Formula; Case; Theory; Remark; Result
(101̄0)-oriented 180° domain wall in Al₀.₁₆₇Ga₀.₈₃₃N with the wurtzite structure; zigzag inversion domain wall IDB*, one random distribution of the alloying elements, 216 sites in the model; PBEsol on r2SCAN+rVV10 geometries; not checked against measurements; "wall energy 310 mJ/m²; mean barrier for the wall to move one step, held flat 525 mJ/m²"
amorphous In-Ga-O with In:Ga = 1:5; "Ga atom (bonded to 4 O; 3.66 Å from the defect) at interstitial H (charge -1; as H on metal; nearest metals Ga at 1.5 Å, Ga at 2.5 Å, In at 2.5 Å, Ga at 3.0 Å and Ga at 3.2 Å)"; r²SCAN; "not checked against measurements; a learned potential made the glass; usually not the lowest form at this charge; includes a lasting rearrangement of the glass; without the cell's charged background, about 0.2 eV higher per unit of positive charge; with the core hole its sign may differ"; "initial-state Ga 1s binding-energy shift (relative to its element's mean in the defect-free film) -0.22 eV; initial-state Ga 1s binding-energy shift (relative to the same atom without the defect) -0.58 eV"